Calculations on the reaction Ru(acac)(CO)* → Ru(acac)* + CO* on Al/Ru-terminated RuAl(110) (acac: acetylacetonate) with RPBE//rev-vdW-DF2 (remark: this method puts whole depositions too far uphill) yield a reaction energy with each species adsorbed separately of -0.27 eV. Calculations on the reaction Al(Me-amd)Cl2* → Al(Me-amd)Cl* + Cl* on Al/Cu-terminated η2-CuAl(001) (axes b < c < a) (Me-amd: N,N'-dimethylacetamidinate) with r2SCAN+rVV10//rev-vdW-DF2 (remark: this method puts whole depositions too far uphill) yield a reaction energy with each species adsorbed separately of -0.48 eV.